{"compound": "free-standing (112) slab of tetragonal (P42/nmc) HfO2 with 8 cation layers", "system": "indexed on a 3.6 × 3.6 × 5.2 Å cell, with 3 HF taken up on each face per 36 Å² cell", "method": "r2SCAN+rVV10", "remark": "the same calculation in HSE06 missed its lab check; it may have no barrier to the lower form; sensitive to the arrangement of H; only metastable; the k-mesh can miss a band edge", "IE from the bulk valence band edge (two-face mean) [eV]": 7.92}
{"compound": "pristine Ru(0001)", "system": "C atom (bonded to H and 2 C, and to Ru of the surface; one of 3 alike) of intact adsorbed benzene, coverage 0.99 per nm²", "method": "r2SCAN on r2SCAN+rVV10 geometries", "atoms-in-molecules (AIM) charge on C in the ground state [e]": -0.15, "final-state partial charge on C from Bader analysis, including the charge of the core hole [e]": -1.23, "core-hole-induced increase in the adsorbate's Bader electron count (overestimates CT)": 0.85}
{"compound": "amorphous InGaZnO4 (cooled at 3 K/ps)", "system": "O atom (bonded to 2 Ga and 1 Zn; 3.00 Å from the defect) at an O vacancy (charge +2; the missing O was bonded to 1 In and 2 Ga; nearest metals Ga at 2.4 Å, Zn at 2.7 Å, Ga at 2.7 Å, In at 2.8 Å and Zn at 2.8 Å)", "method": "HSE06 on r2SCAN geometries", "remark": "such values missed their lab check; a learned potential made the glass", "nuclear quadrupole coupling constant C_Q of ¹⁷O [MHz]": 5.48}
{"compound": "amorphous Ga-Zn oxide (Ga:Zn = 1:5)", "system": "O atom (bonded to 4 Zn; 3.21 Å from the defect) at interstitial H (charge -1; as a hydroxyl; nearest metals Zn at 2.2 Å, Ga at 2.3 Å, Zn at 2.5 Å, Zn at 2.6 Å and Zn at 2.7 Å)", "method": "LAK on r2SCAN geometries", "remark": "such values missed their lab check; a learned potential made the glass; metals trap two of the electrons, and in HSE06 such forms are almost never as stable as charge +1; includes a lasting rearrangement of the glass", "nuclear quadrupole coupling constant C_Q of ¹⁷O [MHz]": -3.00}